{"formula": "BaCo4O12Ra3", "sg": "Pmm2", "xc": "r2SCAN", "remark": "the magnetic order is undecided", "largest local moment [Bohr magnetons]": 0.76, "magnetisation μ0M [T]": 0.17, "magnitude of the spin polarization at the Fermi level [%]": 100, "ferromagnetic stabilization energy relative to the lowest competing magnetic order [meV per magnetic atom]": 3}
{"formula": "CdNa2S2", "sg": "P-4m2", "xc": "r2SCAN", "magnetic moment [μB/atom]": 0.00}